monoclinic Ga2O3, Mn_Ga, Ga site with 6 O ligands, mean bond length 2.00 Å, net spin moment 3 μB when the charge is +1 and 4 μB when it is 0 / DD-r2SCAN + one-dimensional multiphonon theory with HSE06 coupling (remark: the host also self-traps holes; such values missed their lab check badly, and real capture can be far faster) / direct multiphonon capture cross-section at 300 K (hole capture at charge 0) 7e-19 cm²
diamond cubic Si [Fd-3m], Zn on Si's site, net spin 1 μB at charge -1 and 0 μB at charge -2 / r2SCAN + one-dimensional multiphonon theory with HSE06 coupling (remark: the carrier changes its orbital on the way; this level is far from its measurements; other routes probably dominate; such values missed their lab check badly, and real capture can be far faster) / direct multiphonon capture cross-section at 300 K (electron capture at charge -1) 3.5e-19 cm²